DFT results

Sr2IrAuIn4 (space group Amm2), (010) surface, 9.0 Å film | r2SCAN | average nearest-neighbor distance ⟨dNN⟩ 2.831 Å | z_max − z_min of the slab's atomic positions 7.013 Å | minimum interatomic distance 2.695 Å